First-principles data

HSE06 hybrid DFT run on La₆IrCoPt₂ (R3, no. 146), neutral Pt self-interstitial, 30-site supercell finished: density of states within about 0.4 eV of the Fermi energy = 0.603 states/eV per atom